Computed values

Al12SbP3As8 (Cm) by LDA (remark: doubtful: it includes the strain energy of another functional's geometry) → ΔH$_{mix}$ relative to Al$_3$PAs$_2$ (Imm2) and Al$_3$SbAs$_2$ (Imm2) 5.784 meV per atom